Simulation summary

| formula | case | method | Ir-Ir bond length (min) [Å] | Ir-Ir bond length (max) [Å] | Ir–C(ads) bond length [Å] |
|---|---|---|---|---|---|
| bare (111)-oriented iridium surface | surface Ir atom (bonded to 9 Ir, and to C of the adsorbate; 0.1 Å above the adsorbate-free surface's top heavy atom) beside intact adsorbed acetylacetone (enol), adsorbed at an areal density of 0.98/nm² | r²SCAN+rVV10 | 2.70 | 2.80 | 2.18 |